* tetragonal RbK₃Na₄S₄ [I4mm]: r²SCAN volume 26.3 Å³ per atom
* BaLaCu2Ge2 [P4mm]: HSE volume 23.9 Å³ per atom